Calculated properties

[HSE06-D3(BJ)//r²SCAN+rVV10 with a ωB97M-V cluster correction] silylated a-SiO2 (OSiMe3: 2.1 nm⁻², OH: 2.1 nm⁻²), etch step (*O)3Si(OH) + HCl(g) → (*O)3SiCl + H2O(g) (HCl replacing OH), Si site with initial Si-O bond lengths of 1.60, 1.61, 1.62 and 1.65 Å, cleavage of the 1.62 Å bond, 1.45 nm² surface cell (remark: r2SCAN+rVV10 missed its lab check on barriers; one patch of a glass that a learned potential made; one site of one small amorphous model): activation barrier relative to the adsorbed reactants = 1.26 eV, transition state energy ETS referenced to the free reactants = 1.02 eV, ΔE‡_rev (adsorbed products → TS) = 0.57 eV, ΔE_overall (maximum of later-state minus earlier-state energy, incl. desorption) = 1.26 eV
[rev-vdW-DF2 on r²SCAN+rVV10 geometries] amorphous Hf2Si2O5N2 network, reaction Hf-N + H2 → Hf-H + H-N of one molecule with one Hf-N bond, at the bond site of the lowest-energy saddle point identified (remark: barely checked against measurements; a learned potential made the glass; probably about 0.2 eV too low, to judge by coupled cluster on molecules; the search is unsure in glasses with a metal; not counting bonds whose product is barely a minimum; the attacked bond doesn't fully break): barrier to reaction from the molecule's energetically most favourable state beside the bond = 0.43 eV
[r²SCAN+rVV10] Si(100)-(2×1), with one H on each dimer atom, reaction Si-H* + B(OiPr)3 → Si-B(OiPr)2* + iPrOH (ligand exchange on a hydrogen-ended surface), 1.18 nm² cell (remark: not checked against measurements): energy barrier relative to the adsorbed reactants = 2.07 eV, transition state energy ETS referenced to the non-interacting reactants = 1.49 eV, ΔE‡_rev (adsorbed products → TS) = 0.68 eV, effective activation barrier E_eff (maximum height of any state above any preceding state, desorption included) = 2.07 eV
[RPBE//r²SCAN+rVV10] β-Si3N4(0001) with 6.0 NH2 and 6.0 NH per nm², etch step (*N)2(*NH)SiCl + Cl2(g) → (*N)(*NH)SiCl2 + *NCl (Cl2 breaking the Si-N back bond (to *N)), 1.50 nm² cell (remark: r2SCAN+rVV10 missed its lab check on barriers; a lower path may exist): activation barrier relative to the adsorbed reactants = 4.01 eV, transition state energy ETS referenced to the free reactants = 3.90 eV, energy barrier for the reverse reaction, starting from an intermediate = 0.37 eV, overall energy barrier (largest rise from any state to a later one) = 4.05 eV